Task: estimate the SevenNet-0 (machine-learned potential) result for Cs₃PSe₂S (Cm, monoclinic).
Answer: mixing energy relative to Cs₃PS₃ and Cs₃PSe₃ in the R3m structure -1.097 meV per atom